Computed values

Calculations on the (110) surface of NaI (space group Fm-3m) (6.8 Å film) with DFT-HSE06 yield an electron affinity of 2.17 eV. In the lab, NaI (Fm-3m) shows an electron affinity of 1.5 eV.